First-principles data

r2SCAN run on tetragonal Co2FeSi (P4/mmm) finished: B0 = 209 GPa